rhombohedral Ca<sub>2</sub>Ag<sub>9</sub>Sn (R-3m) by r2SCAN -> 4d orbital population per Ag atom (occupied states) 9.9, centre of gravity of the occupied Ag 4d states with respect to the Fermi energy -4.97 eV, 5s orbital population per Sn atom (occupied states) 1.9, centre of gravity of the occupied Sn 5s states with respect to the Fermi energy -6.65 eV, 5p orbital population per Sn atom (occupied states) 3.2, centre of gravity of the occupied Sn 5p states with respect to the Fermi energy -2.13 eV